Simulation summary

Formula; Symmetry; Case; Theory; Work function [eV]
AuInO2; R-3m; (10-10)-oriented surface, 3.8 Å thick; DFT (PBEsol); 5.7
Nb2CN; R-3m; (11-20)-oriented surface, 7.8 Å thick; DFT (PBE); 3.7
RhAl3; P4/mmm; (110)-oriented surface, 10.1 Å thick; r2SCAN meta-GGA; 4.6
TiTaSi2; Immm; (100)-oriented surface, 8.9 Å thick; WC; 4.1